DFT results

formula & symmetry & case & method & hole effective mass m$_h$* harmonically averaged over directions [m_e] & strain-induced change in total energy [meV atom⁻¹] & mean in-plane stress (negative in compression) [GPa] \\
\hline
ordered Cd$_{0.2}$Hg$_{0.4}$Zn$_{0.4}$S & Imm2 & -0.75% biaxial strain in the (010) plane & PBE & 0.229 & 0.894 & -0.702 \\